Calculated properties

In2Ga2SSe3 [Pm], -2% biaxial strain in the (001) plane; rVV10 (remark: without LO-TO splitting); highest Γ-point phonon frequency: 289 1/cm
rhombohedral Al2Ga3N5 [R3m]; DFT-PBEsol (remark: without LO-TO splitting); highest Γ-point phonon frequency: 806 1/cm
tetragonal Ag2AsNaSe4 [I-4], at the lattice parameters of Ag2CuAsSe4; DFT-PBEsol (remark: without LO-TO splitting); highest Γ-point phonon frequency: 287 1/cm
tetragonal CaHfN2 [I-42d]; DFT-r2SCAN (remark: without LO-TO splitting); highest Γ-point phonon frequency: 776 1/cm
Ba2CrSbO6 [Fm-3m], +0.75% biaxial strain in the (111) plane; DFT-PBEsol (remark: without LO-TO splitting); highest Γ-point phonon frequency: 708 1/cm
monoclinic Se2Te2VZr [P2/m]; rVV10 (remark: without LO-TO splitting); highest Γ-point phonon frequency: 240 1/cm
cubic FeMoV2 [Fm-3m]; SevenNet-0 (machine-learned potential) (remark: without LO-TO splitting); highest Γ-point phonon frequency: 201 1/cm
tetragonal CdSTe2Zn2 [I-4m2], -1.5% uniaxial deformation along [001]; DFT-HSE06 (remark: without LO-TO splitting); highest Γ-point phonon frequency: 254 1/cm